DFT results

Calculations on monoclinic Te2BiAsCl2 (Cm) with r²SCAN+rVV10 (remark: doubtful: it includes the strain energy of another functional's geometry) yield an enthalpy of mixing ΔH_mix from the P63mc end members TeAsCl and TeBiCl of 1.072 meV per atom.